First-principles data

Formula  System  Functional  Remark  Ground-state IAO charge of Hf [e]
a-HfO2 on a-InGa3Zn2O8  Hf atom (bonded to 6 O at 2.01 to 2.31 Å and 2 F at 2.24 to 2.52 Å; bonded to the added F; 0.2 Å into the amorphous HfO2 from the interface) at an O vacancy with added 2 F (charge 0; 1.4 Å into the amorphous HfO2 from the interface) in a stack  hybrid DFT (HSE06)  one small model of the interface; includes a wider rearrangement of the stack  1.54
a-HfO2/ML-WS2  Hf atom (bonded to 5 O at 1.97 to 2.11 Å; 3.2 Å from the defect's centre; 2.1 Å into the amorphous HfO2 from the interface) at an O dangling bond (backed by one Hf) (charge +1; 2.5 Å into the amorphous HfO2 from the interface) in a stack  HSE06 on HSE06+D3(BJ) geometries  one small model of the interface; atoms move off their sites  1.58
a-HfO2 on a-Al2O3  Hf atom (bonded to 1 H at 1.90 Å and 7 O at 2.00 to 2.73 Å; bonded to the added H; 1.1 Å into the amorphous HfO2 from the interface) at interstitial H (charge -1; 0.2 Å into the amorphous HfO2 from the interface) in a stack  hybrid DFT (HSE06)  one small model of the interface; includes a wider rearrangement of the stack  1.46
(100)-oriented orthorhombic Hf0.5Zr0.5O2 on amorphous SiO2  Hf atom (bonded to 6 O at 2.00 to 2.19 Å; 2.4 Å from the defect's centre; 3.4 Å into the orthorhombic Hf0.5Zr0.5O2 from the interface) at an O vacancy (charge +2; 4.5 Å into the orthorhombic Hf0.5Zr0.5O2 from the interface) in a stack  hybrid DFT (HSE06)  one small model of the interface; the alloy is an ordered stand-in  1.50